Calculated properties

Compound & Space group & observed & Functional & Result \\
\hline
Mg4STe3 & Pmm2, No. 25 & - & r2SCAN+rVV10 & net moment 0.00 μB/atom \\
strontium platinum telluride Sr3PtTe4 & P4/nmm, No. 129 & - & DFT (r2SCAN) & energy of formation -1.50 eV/atom \\
zinc beryllium telluride ZnBe2Te3 & C2, No. 5 & - & r2SCAN+rVV10 & calculated band gap 2.37 eV \\
Ir2MnSn intermetallic & Cmmm, No. 65 & - & DFT (r2SCAN) & volume 15.5 Å³/atom \\
lithium bromide LiBr & F-43m, No. 216 & LiBr (NaCl type, Fm-3m): formation enthalpy -83.9 kcal/mol, or -1.82 eV/atom (298 K) & r2SCAN+rVV10 & energy of formation -1.72 eV/atom \\
Y2Ag3Sb3 & R3c & - & r2SCAN+rVV10 & density 7.10 g/cm³; cohesive energy 3.95 eV/atom; states at Fermi level 0.037 per eV per atom \\
KSb & P21/c & density 3.52 g/cm³ (X-ray) & DFT (r2SCAN) & density 3.46 g/cm³; energy above competing phases -40 meV/atom; cohesive energy 2.28 eV/atom \\
N2O3Ti4 & P4/nmm, No. 129 & - & DFT (r2SCAN) & volume 9.9 Å³/atom \\